Within DFT (r2SCAN), C14 ZrAl2 in P6_3/mmc is found to have a % change in a per 1% change in cell volume of 0.32 and a Δc/c (%) per 1% ΔV/V of 0.35.